Simulation summary

Compound & Theory & Remark & Adsorption energy from the free atom (negative if bound) [eV] \\
\hline
a single Mo adatom on Co(0001) with Sb in a quarter of its top layer & RPBE & the same calculation in r2SCAN+rVV10 missed its lab check on metal adatoms; the adatom is metastable, as it's lower once it enters or rearranges the surface; the added element's arrangement is assumed & -3.060 \\
a single Mo adatom on W(100) & RPBE & the same calculation in r2SCAN+rVV10 missed its lab check on metal adatoms & -5.781 \\